First-principles data

We ran N12 on monoclinic WOBr2I2 (C2/m, #12) and found that its density of states within about 0.4 eV of the Fermi level is 0.288 states/eV per atom.
We ran vdW-DF-C09 on a neutral missing S atom (v_S) (site 1 of 4) in kingstonite (Rh3S4) (C2/m, #12) (supercell of 42 atoms) and found that its density of states within about 0.4 eV of the Fermi level is 0.321 states/eV per atom.
We ran SG4 on orthorhombic Ti6MoCo5 (Cmmm, #65) and found that its density of states within about 0.4 eV of the Fermi level is 0.959 states/eV per atom.
We ran HSE06 hybrid DFT on a neutral H interstitial (H_i) in tetragonal Zr5Ag (P4/mmm, #123) (supercell of 24 atoms) and found that its density of states within about 0.4 eV of the Fermi level is 0.808 states/eV per atom.
When In substituting for Pt (next to 3 Se and 3 Te) in Pt5Se6Te4 (P-3m1) (1 in 20) is calculated with TM, the density of states within about 0.4 eV of the Fermi level is 0.317 states/eV per atom.
We ran DFT (PBEsol) on Sb-site Sn (Sn_Sb) in hexagonal Sc4C2SbP (P-6m2, #187) (1 out of 4) and found that its density of states within about 0.4 eV of the Fermi level is 0.258 states/eV per atom.
When vanadium-site Mg (Mg_V) in cubic VIr3 (Pm-3m, #221) (1 out of 8) is calculated with rev-vdW-DF2, the density of states within about 0.4 eV of the Fermi level is 0.651 states/eV per atom.
When In-site Cd (Cd_In) in trigonal Hf3Fe2In3 (P31m, #157) (1 out of 9) is calculated with HSE12, the density of states within about 0.4 eV of the Fermi level is 0.493 states/eV per atom.
We ran HSE06 hybrid DFT on triclinic ordered Sn0.6Ge0.1Si0.3 (P1, #1) and found that its density of states within about 0.4 eV of the Fermi level is 0.091 states/eV per atom.
When Pd-site Zn (Zn_Pd) (site 2 of 4) in tetragonal YMn2Pd9 (P4/mmm, #123) (1 out of 18) is calculated with DFT (PBEsol) (remark: not the ground state), the density of states within about 0.4 eV of the Fermi level is 0.646 states/eV per atom, the spin polarisation near the Fermi level is 10.70 %, the net spin moment of the cell is 16.59 μB and the largest spin moment on one atom is 3.862 μB.
We ran SCAN+rVV10 on hexagonal Hf2Cr3Si (P6_3/mmc, #194) and found that its density of states within about 0.4 eV of the Fermi level is 0.864 states/eV per atom.
When γ-Nb4N3 is calculated with LDA (VWN), the density of states within about 0.4 eV of the Fermi level is 0.406 states/eV per atom.
When a neutral missing Ba atom (v_Ba) in tetragonal BaSrFe2O6 (P4/mmm, #123) (supercell of 40 atoms) is calculated with r2SCAN meta-GGA, the density of states within about 0.4 eV of the Fermi level is 0.258 states/eV per atom, the spin polarisation near the Fermi level is -13.20 % and the largest spin moment on one atom is 3.302 μB.
When Ge-site Cr (Cr_Ge) in hexagonal dinickel germanide (Ni2Ge) (P6_3/mmc, #194) (1 out of 12) is calculated with HSE06 hybrid DFT (remark: doubtful: the cells may be in different spin or electronic states, so their differences needn't come from the stated change), the density of states within about 0.4 eV of the Fermi level is 0.291 states/eV per atom and the net spin moment of the cell is 11.6 μB.
We ran BEEF-vdW on Sb-site Si (Si_Sb) in tetragonal AgCu2SbSe4 (I-42m, #121) (1 out of 4) and found that its density of states within about 0.4 eV of the Fermi level is 0.383 states/eV per atom.
We ran DFT (PBEsol) on a neutral missing Al atom (v_Al) (next to 10 Al and 2 Ge) in tetragonal Al8Ge (I4/mmm, #139) (supercell of 27 atoms) and found that its density of states within about 0.4 eV of the Fermi level is 0.426 states/eV per atom.
We ran DFT (PBEsol) on N-site O (O_N) (next to 6 Zr) in tetragonal ordered Hf0.25Zr0.75N (P4/mmm, #123) (1 out of 16) and found that its density of states within about 0.4 eV of the Fermi level is 0.338 states/eV per atom.
When a neutral B interstitial (B_i) in monoclinic NbCr2Se6 (C2/m, #12) (supercell of 27 atoms) is calculated with r2SCAN meta-GGA, the density of states within about 0.4 eV of the Fermi level is 0.322 states/eV per atom, the spin polarisation near the Fermi level is 52.11 %, the net spin moment of the cell is 16.13 μB and the largest spin moment on one atom is 2.946 μB.
When a neutral missing Ca atom (v_Ca) in orthorhombic CaZnIn (Pnma, #62) (supercell of 24 atoms) is calculated with optB88-vdW, the density of states within about 0.4 eV of the Fermi level is 0.468 states/eV per atom.
We ran r2SCAN meta-GGA on In substituting for Zn in Mg4Au2Zn (R-3m) (1 in 7) and found that its density of states within about 0.4 eV of the Fermi level is 0.274 states/eV per atom.
We ran TASK on a neutral Ta-on-Hf antisite (Ta_Hf) in orthorhombic HfTa2C2 (Immm, #71) (supercell of 35 atoms) and found that its density of states within about 0.4 eV of the Fermi level is 0.286 states/eV per atom.
When trigonal Nb8CN3 (P-3m1, #164) is calculated with optPBE-vdW, the density of states within about 0.4 eV of the Fermi level is 0.438 states/eV per atom.
When monoclinic In5Ga2As2Sb5 (Cm, #8) is calculated with HSE06 hybrid DFT, the density of states within about 0.4 eV of the Fermi level is 0.047 states/eV per atom.
We ran LDA (VWN) on Sn-site In (In_Sn) in rhombohedral NiSnSb (R-3m, #166) (x_In = 25%) and found that its density of states within about 0.4 eV of the Fermi level is 0.487 states/eV per atom.